1. LaCuMnSe3 [No. 11]: r2SCAN energy separation to the next valence band of the same spin 0.11 eV
2. CrVSe3 [No. 11]: r2SCAN occupation n_3d per Cr atom 4.8, normalized first moment of the occupied Cr 3d projected density of states about the VBM -2.58 eV, occupation n_3d per V atom 3.7, normalized first moment of the occupied V 3d projected density of states about the VBM -1.85 eV, occupation n_4p per Se atom 4.6, normalized first moment of the occupied Se 4p projected density of states about the VBM -3.28 eV
3. ZrNiC [No. 189]: r2SCAN real dielectric function ε1(633 nm) 12, imaginary part of the dielectric constant at a wavelength of 633 nm 17
4. Na3GdI3Br3 [No. 146]: r²SCAN+rVV10 cell volume per atom 33.9 Å³/atom